Simulation summary

Crystal & Space group & Functional & Volume [Å³/atom] \\
\hline
Mo$_2$S$_2$SeTe & Cm, monoclinic & r2SCAN+D3(BJ) & 20.2 \\
YAg$_3$Ge & P4mm, tetragonal & DFT-HSE06 & 20.8 \\